We ran HSE on an Al–In defect pair (AlHf–InHf) in monoclinic HfO2 in No. 14 (charge -1, spin 1/2, about C1 symmetry, nucleus: Hf with 7 O at 2.07 to 2.21 Å, 3.13 Å from the atom with the most spin) (remark: this charge is never the stable one; the isotropic part lacks core polarization) and found that its Hf-177 isotropic HFCC is -7.64 MHz and its dipolar ¹⁷⁷Hf hyperfine coupling constant T (A∥ = a_iso + 2T) is -0.32 MHz.